SOGGA gives Sc5Pd4Zn (No. 123) a density of states N(E) averaged over approximately EF ± 0.4 eV of 0.756 states/eV per atom.